Calculated properties

When a vacuum-separated HfO2 (100) slab containing 6 cation planes and constructed from the antipolar orthorhombic structure (space group Pbca) (4 adsorbed H2O per face per 26 Å² surface unit cell, indices based on a 10.0 × 5.2 × 5.0 Å unit cell) is calculated with HSE06 on r2SCAN+rVV10 geometries (remark: not checked against measurements; some molecules are loosely bound and turn easily; sensitive to the arrangement of H; the k-mesh can miss a band edge), the χ (bulk CBM, two-surface average) is 2.70 eV.
When a free-standing (111) film of 4 cation layers cut from polar orthorhombic (Pca21) ZrO2 (polar axis c, bare) is calculated with r2SCAN+rVV10 (remark: not checked against measurements; the k-mesh can miss a band edge), the electron affinity (EA) based on the bulk conduction band edge, on the face with positive polarisation charge is 2.51 eV and the electron affinity E_vac − EC (bulk EC, surface with negative bound polarization charge) is 3.58 eV.
We ran r2SCAN+rVV10 on a free-standing (111) film of 3 cation layers cut from monoclinic (P21/c) Hf0.5Zr0.5O2 (Hf and Zr in alternate planes, bare) (remark: not checked against measurements; the k-mesh can miss a band edge) and found that its χ (bulk CBM, two-surface average) is 3.02 eV.